DFT results

1. CsGeTaS5 [P-1, no. 2], ε_biax = +3.6% in the (001) plane, all other strains zero: PBEsol (remark: doubtful) hole mass (harmonic mean over directions) 1.610 m_e
2. rutile magnesium fluoride, -1% (001) biaxial strain: GW (G0W0 from PBE) theoretical smallest direct gap 11.61 eV; vs experiment: unstrained MgF2 (P42/mnm): band gap = 12.0 eV
3. Ta3NbO6 [P-1, no. 2], ε_[100] = -1.2%, uniaxial: HSE06 theoretical smallest direct gap 0.995 eV
4. PdNiSn2 [P2_1/m, no. 11], at a pressure of 6 GPa: LDA density of states within about 0.2 eV of the Fermi level 0.304 states/eV per atom
5. Ta4V5 [P-3m1, no. 164]: HSE12s (remark: doubtful: it relaxed to a cell whose proportions differ from the given one's by over 8%) volume 15.4 Å³/atom
6. Hg2Al2SeTe3 [C2, no. 5]: SG4 (remark: doubtful: it relaxed to a cell whose proportions differ from the given one's by over 8%) formation energy -0.17 eV/atom
7. Ta2CoB2 [Immm, no. 71], cell parameters taken from Mo2CoB2: r²SCAN theoretical band gap 0.00 eV
8. InGaAl2BSb5 [Cm, no. 8]: HSE06 theoretical band gap 0.65 eV
9. BaPdRhGe2 [C2, no. 5]: PBEsol density of states within about 0.4 eV of the Fermi level 0.609 states/eV per atom, energy relative to the I-4m2 order -11.45 meV/atom
10. C6H17BiN2O5 [P-1, no. 2]: rVV10 (remark: without LO-TO splitting) highest zone-center phonon frequency 3115 cm-1
11. Nb2Co2GaBi [I-42d, no. 122]: HSE12s mean electron effective mass 0.80 m_e
12. MgAl2SnO6 [P-3m1, no. 164]: rev-vdW-DF2 formation energy -2.61 eV/atom